First-principles data

1. Rb6PoO6 (space group R-3): r2SCAN Vzz(Rb) -12.1 ×10²¹ V/m², asymmetry parameter η of the Rb EFG tensor 0.66, Rb NQCC (absolute value) 39.1 MHz, highest-frequency Rb NQR line 20.9 MHz, Vzz(Po) 0.51 ×10²¹ V/m², asymmetry parameter η of the Po EFG tensor 0.00
2. MgIn2(BO3)2 (space group P-1): r2SCAN elastic modulus c11 290 GPa, elastic modulus c12 79.2 GPa, elastic modulus c13 76.0 GPa, elastic modulus c22 174 GPa, elastic modulus c23 54.7 GPa, elastic modulus c33 93.5 GPa
3. Cu2HgSiTe2S2 (space group C2): HSE06 computed energy gap 1.0 eV
4. K2SnP2O7 (space group P21/c): r2SCAN elastic modulus c11 75.9 GPa, elastic modulus c12 15.6 GPa, elastic modulus c13 22.0 GPa, elastic modulus c22 49.1 GPa, elastic modulus c23 18.0 GPa, elastic modulus c33 60.1 GPa
5. Cs2KGdAt6 (space group Fm-3m): r2SCAN+rVV10 NV (300 K) 2.6e+20 per cm³, valence-band separation Ev1 − Ev2 within the VBM spin channel 0.00 eV, splitting between the highest spin-up and highest spin-down valence states 0.01 eV
6. Na2TlSbBr6 (space group R3): r2SCAN+rVV10 nearest-neighbour bond length d(Sb–Br) 2.78 Å, nearest-neighbour bond length d(Na–Br) 2.89 Å, nearest-neighbour bond length d(Tl–Br) 3.22 Å
7. SrCu2Au3 (space group P6/mmm): r2SCAN avg. Im ε_inter for λ from 800 to 2500 nm 23
8. Ge2Ta2O8(SO4) (space group Cc): r2SCAN hole effective mass along the c axis 3.6 m_e, hole mass along the b-axis 7.1 m_e
9. Tl2U3WO12 (space group P-1): r2SCAN+U mean atoms-in-molecules (AIM) basin volume for Tl 36.8 Å³, mean atoms-in-molecules (AIM) basin volume for U 15.3 Å³, mean atoms-in-molecules (AIM) basin volume for W 8.5 Å³, mean atoms-in-molecules (AIM) basin volume for O 16.3 Å³
10. NaCdInF6 (space group P42nm): r2SCAN computed minimum direct energy gap 4.99 eV
11. SrNi4In (space group F-43m): r2SCAN optical dielectric constant (real part, 633 nm) -12, imaginary part of the dielectric function at 633 nm 14
12. CaNiSi (space group P4/nmm): r2SCAN bulk modulus K 68 GPa
13. CaFePdGe2 (space group I-4m2): r2SCAN E_f -0.5 eV/atom
14. EuSc2Te4 (space group P2/m): r2SCAN+rVV10 Drude plasma frequency 0.56 eV, root mean square (RMS) electron velocity on the Fermi surface 1.77 ×10⁵ m/s, electrical resistivity times electron MFP 370 ×10⁻¹⁶ Ω m², lowest free-carrier plasma energy 0.32 eV, largest intraband plasma frequency 0.66 eV, product of resistivity and electron mean free path along the most favourable axis 287 ×10⁻¹⁶ Ω m²
15. Y12MgCu6 (space group Im-3): r2SCAN number of 4d electrons per yttrium atom in filled states 2.1, normalized first moment of the occupied Y 4d projected density of states about EF -1.27 eV, number of 3d electrons per copper atom in filled states 9.7, normalized first moment of the occupied Cu 3d projected density of states about EF -3.45 eV
16. CaAu3Ge (space group I4mm): r2SCAN product of resistivity and electron mean free path along the least favourable axis 15.1 ×10⁻¹⁶ Ω m²